First-principles data

According to r²SCAN+rVV10, SiHMe3 adsorbed on fluorinated monoclinic ZrO2(-111), with 18.0 F per nm² (not dissociated, surface concentration 0.75E14 cm-2) (remark: the surface is metastable, as it has a lower form; a bond of the surface opens) has a shortest bond from adsorbate H to surface Zr of 2.18 Å, a largest change in d(Si–H) from the free to the adsorbed molecule of 0.046 Å and a largest change in d(Si–C) from the free to the adsorbed molecule of -0.015 Å.

At the ωB97M-V/C-PCM//B3LYP-D4 level, the aqueous cleavage of the Ge-H bond of GeH(GeH3)2-H (a cluster model of germanium) by water (helped by H3PO4) (3 additional explicit water molecules, 1 M etchant, direct pathway without adduct formation) (remark: this method missed its lab check; ωB97M-V's barriers for Ge and SiGe are far above those from measured etch rates) shows a Gibbs energy of activation at 25 °C taken as the largest increase from the reactants or any preceding minimum of 174.5 kJ mol⁻¹ and a log10 k (Eyring, per bond, k in s⁻¹, 25 °C, 1 M etchant) of -17.8.

At the rev-vdW-DF2 level, the conversion of adsorbed cyclo[CCCHCHCH] into adsorbed CHCHCHCC on the Si-terminated (011) face of PtSi (axis order b < a < c) (remark: this method missed its lab check) shows a transition-state energy relative to the adsorbed reactant of 2.47 eV.

At the RPBE//rev-vdW-DF2 level, Ru(chd)(CO)3 adsorbed on Al-terminated RuAl(100) precovered with 4.3 C2H5 per nm² (1.61 nm² cell, chd: 1,3-cyclohexadiene) (remark: the same calculation in rev-vdW-DF2 missed its lab check on clean surfaces) shows a binding energy to the surface (negative if bound) of 0.54 eV and an adsorption energy difference from the bare surface (positive if weaker) of 0.26 eV.

At the ωB97M-V//ωB97X-D3(BJ) level, gaseous NClBr2 (name: dibromochloroamine) shows a N 2p weight in the excess-electron MO of the relaxed anion of 69 %, a Br 4p weight in the excess-electron MO of the relaxed anion of 16 %, a Cl 3p weight in the excess-electron MO of the relaxed anion of 13 % and an RMS radius of the excess-electron orbital in the relaxed anion of 1.5 Å.

At the harmonic transition-state theory on rev-vdW-DF2 level, the reaction MoOF4* + AlH2* → MoOF3* + AlH2F* on Mo(110) (remark: this method missed its lab check on barriers) shows a 200 °C forward rate constant per site at unit coverages, log10(k/s⁻¹) of 9.4, a 300 °C forward rate constant per site at unit coverages, log10(k/s⁻¹) of 9.9, a 400 °C forward rate constant per site at unit coverages, log10(k/s⁻¹) of 10.3 and a base-10 logarithm of the per-site reverse rate constant in s⁻¹ at 300 °C and unit coverages of -2.5.

According to HSE06 on r²SCAN geometries, an O atom (bonded to 4 In; 3.25 Å from the defect) at an O vacancy (charge +2; the missing O was bonded to 3 In; nearest metals In at 2.5 Å, In at 2.7 Å, In at 2.8 Å, In at 2.9 Å and In at 3.6 Å) in glassy In2O3 (remark: such values missed their lab check; a learned potential made the glass) has an electric quadrupole coupling constant C_Q of the O-17 nucleus of 4.59 MHz.

At the B2GP-PLYP-D3(BJ)//ωB97X-D3(BJ) level, the electron-induced ionization and fragmentation of an isolated Li(OAc) molecule into atomic lithium and a rearranged OAc⁺ ion (2 outgoing electrons) (remark: not checked against measurements) shows a thermochemical threshold at 0 K of 12.75 eV.

According to r²SCAN, iridium (Fm-3m) (strained along the (100) plane normal, no lateral cell relaxation) (remark: past the first instability in r2SCAN) has a deformation energy ΔE at 30% strain in tension of 1227.5 meV/atom.

At the PBEsol on rescaled r²SCAN geometries level, an isolated [110] nanowire with a diameter of 0.76 nm, made of titanium monoaluminide (P4/mmm) (indices of the four-atom cell, 8 atoms per repeat, as Al4Ti4) (remark: this method missed its lab check on elements' work functions) shows a Φ of 4.11 eV.

At the HSE06 (partly with r²SCAN force constants) + T-matrix and Boltzmann transport level, the point defect Bi_Si in zincblende Ge0.5Si0.5 (F-43m) (ordered structure, +1 charge state, defect concentration 1×10²⁰ cm⁻³, 300 K, RTA, electron-phonon scattering neglected) (remark: the same calculation in r2SCAN missed its lab check on dopants that give free carriers; from a small supercell, whose images affect the defect strongly; the real, disordered material conducts heat much less well) shows a cut-off frequency below which phonon modes account for 50% of the lattice heat conduction of 2.6 THz and a phonon mean-free-path threshold below which 50% of heat conduction occurs of 110 nm.

At the transition-state theory on HSE06-D3(BJ)//r²SCAN+rVV10 level, the reaction [C2H3O2]* + HfCp2Cl2 → Cl* + [C2H3O2]Hf(C5H5)2Cl* (HfCp2Cl2 = dichlorobis(cyclopentadienyl)hafnium) at a full inhibitor layer of acetic acid (bound by AcOH + OH* → C2H3O2* + H2O; 6.7 per nm²), less one molecule per cell, on amorphous HfO2 film surface with an areal OH density of 6.7/nm² (lateral cell area 1.19 nm², under 10 Pa of gas) (remark: not checked against measurements; an unconfirmed saddle; one patch of a glass that a learned potential made; with estimated vibrations) shows a base-10 logarithm of the unimolecular rate constant from the adsorbed state in s⁻¹ at 250 °C of 0.3.

According to ωB97M-V/SMD//B3LYP-D4 with 12 explicit outer waters, the aqueous equilibrium [WOF4(OH)]⁻ + HF ⇌ [WOF5]⁻ + H2O (remark: not checked against measurements, and ωB97M-V/SMD's mean absolute error on binding constants is 1.8 log units) has a logarithmic equilibrium constant log K at 25 °C of 0.6 and a ΔrG° at 25 °C of -3.2 kJ mol⁻¹.

According to r²SCAN + Landauer transport, the Σ67 (337)[1-10] symmetric tilt grain boundary in fcc Au (remark: this method missed its lab check; a lower structure may exist; may depend on the cell's size; the boundary changed form in its last relaxation) has a specific resistance of 0.104 fΩ m², an average electron reflection coefficient of 8.31 % and a Landauer conductance per unit cross-sectional area of 0.7992 ×10¹⁵ S/m².

At the DFT-LDA level, wurtzite AlN with Ga on 33.3% of the cation sites (stress-free, one quasi-random Al32Ga16N48 cell) (remark: the same calculation in r2SCAN+rVV10 missed its lab check) shows a thickness-mode electromechanical coupling coefficient kt² of 4.6 %.

At the GGA-PBEsol level, a supported Cu_5 cluster on bare WC(0001), W-terminated (unreacted on the surface) (remark: the same calculation in r2SCAN+rVV10 missed its lab check) shows an energy of the heaped or upright form less the flat-lying form of 1.01 eV.